DFT results

At the PBE level, TiPd austenite shows a formation energy per atom of -0.47 eV atom⁻¹.
According to optB88-vdW, Sc2AlSb3 (P-6m2, No. 187) has a calculated electronic band gap of 0.00 eV.
According to HSE06@PBE, Sn3S2Se4 (C2/m) (C2/m order with 56% unlike pairs) has a calculated minimum direct energy gap of 1.442 eV.
At the GW (G0W0 from PBE) level, AlBN2 (P3m1, No. 156) (-3.6% biaxial strain in the (0001) plane, other dimensions held) shows a calculated minimum direct energy gap of 6.763 eV.
At the PBEsol level, InCoF4 (P-43m, No. 215) (remark: doubtful) shows an average DOS within approximately ±0.2 eV of the Fermi level of 0.505 states/eV per atom and a degree of spin polarisation around EF of -72.91 %.
At the r2SCAN level, Ag2CuIn (P3m1) (at 6 GPa) shows a volume of 16.7 A^3/atom.
According to LDA, SiSn (P63mc, No. 186) has a volume of 25.9 A^3/atom.
According to MEAM (force field), rock-salt TiC (at 4 GPa) (remark: without LO-TO splitting) has a highest phonon wavenumber at q = 0 (without LO–TO splitting) of 692 cm^-1.
At the MS2 level, a free-standing 2D crystal of NiO (+2% biaxial strain in its plane) shows an average DOS within approximately ±0.2 eV of the Fermi level of 0.528 states/eV per atom, a degree of spin polarisation around EF of -47.15 %, a maximum spin magnetic moment on a single atom of 1.126 μ_B, a strain energy per atom of 17.12 meV per atom and a mean in-plane 2D stress (positive = tensile) of 3.703 N/m.
According to CHGNet 0.3.0 (machine-learned potential), Co3NiSi4 (R3, No. 146) has a volume of 11.0 A^3/atom.
According to rev-vdW-DF2, Sr2ZrRuO6 (I4/m, No. 87) (+3.6% uniaxial strain along [100], other dimensions held) has an average DOS within approximately ±0.2 eV of the Fermi level of 0.277 states/eV per atom, a degree of spin polarisation around EF of -92.92 % and a maximum spin magnetic moment on a single atom of 1.412 μ_B.
According to r2SCAN, SnSi5 (P21/m, No. 11) (+2% biaxial strain in the (001) plane, other dimensions held) has a ⟨dNN⟩ of 2.408 Å, a shortest Si–X distance (X in the first shell) of 2.361 Å and a longest Si bond length in the first coordination shell of 2.623 Å.